First-principles data

According to HSE06 hybrid DFT, tetragonal CuScMg2 (P4mm) has a DOS near E_F (about ±0.4 eV) of 0.451 states/eV per atom, a G_VRH of 33.48 GPa, a Young's modulus E in the Hill approximation of 82.69 GPa, a C11 of 98.33 GPa, a C12 of 21.67 GPa and a C13 of 40.66 GPa. At the HISS level, orthorhombic Ti5B6 (Cmmm) shows a DOS near E_F (about ±0.4 eV) of 0.282 states/eV per atom. According to r2SCAN+D3(BJ), a neutral vacancy on the selenium sublattice (site 4 of 4) in trigonal Pt3TaSe8 (P-3m1) (36-atom simulation cell) (remark: doubtful: the cells may differ in a second way, such as a distortion that only some of them made, so their differences needn't come from the stated change) has a DOS near E_F (about ±0.4 eV) of 0.222 states/eV per atom. According to N12, monoclinic Ga3Y5Ge (Cm) has a DOS near E_F (about ±0.4 eV) of 0.745 states/eV per atom. According to rev-vdW-DF2, germanium at the tantalum position (13-fold site) in tetragonal Ta2Se (P4/nmm) (on 1 of 16 sublattice sites) has a DOS near E_F (about ±0.4 eV) of 0.492 states/eV per atom. According to HSE06 hybrid DFT, palladium at the nickel position in hexagonal Ni2SrGe (P6_3/mmc) (on 1 of 16 sublattice sites) has a DOS near E_F (about ±0.4 eV) of 0.424 states/eV per atom. According to r2SCAN meta-GGA, tetragonal Mo3Ta2Ti (P4/mmm) has a DOS near E_F (about ±0.4 eV) of 1.076 states/eV per atom. At the DFT (PBEsol) level, a neutral vacancy on the tin sublattice (13-fold site) in monoclinic Sn2Au3Ca2 (C2/m) (42-atom simulation cell) shows a DOS near E_F (about ±0.4 eV) of 0.335 states/eV per atom.